First-principles data

Ba2ZrNbO6 in Fm-3m, no. 225 by GGA-PBEsol -> bulk elastic modulus 174 GPa
Zn3Cd3SeTe5 in P3m1 by r²SCAN -> mh* (harmonic average over directions) 0.289 m0
Na4AuI2Cl in P2/m, no. 10 by MACE-MPA-0+D3(BJ) (machine-learned potential) -> bulk elastic modulus 20 GPa
aluminium monotelluride (AlTe) in Fm-3m, no. 225, +1.5% uniaxial strain along [001] by PET-OMAD-S (machine-learned potential) (remark: without LO-TO splitting) -> top zone-centre optical mode 170 1/cm